Q: What does r²SCAN+rVV10 give for tetragonal Zn3O2Se (P4_2/mnm)?
A: The volume per atom is 15.3 Å^3/atom.

Task: estimate the r²SCAN+rVV10 result for triclinic TaGa2Te5 (P-1).
Answer: volume per atom 31.6 Å^3/atom